DFT results

| Crystal | Symmetry | System | Theory | Remark | Result |
|---|---|---|---|---|---|
| Ga2PdLi | Fm-3m | +2.4% (001) biaxial strain, out-of-plane dimension fixed | PBE | - | average DOS within approximately ±0.2 eV of the Fermi level 0.266 states/eV per atom; average Fermi velocity 9.961 10⁵ m/s |
| TaPtS4 | P2/m | - | r2SCAN | - | average DOS within approximately ±0.2 eV of the Fermi level 0.562 states/eV per atom |
| zinc-blende MnN | F-43m | -1% biaxial strain in the (110) plane | PBEsol | doubtful | average DOS within approximately ±0.2 eV of the Fermi level 0.579 states/eV per atom |
| LiCu2 | P6/mmm | - | PBEsol | - | average DOS within approximately ±0.2 eV of the Fermi level 0.280 states/eV per atom; average Fermi velocity 9.863 10⁵ m/s |